First-principles data

* PdAl2 (space group Fm-3m): r²SCAN c$_{44}$ 43.05 GPa, VRH Poisson's ratio 0.357, isotropic aggregate V$_P$ 5.771 km/s, transverse elastic wave velocity in the polycrystal 2.723 km/s, θ$_D$ from elastic constants 354.0 K
* PtS (space group P42/mmc), +1.5% biaxial strain in the (001) plane, other dimensions held: GW (G0W0 from PBE) calculated E$_g$ 1.1 eV; vs lab value: PtS (tetragonal, B17, P42/mmc): band gap 0.64 eV (polycrystal, thermal gap, p-type)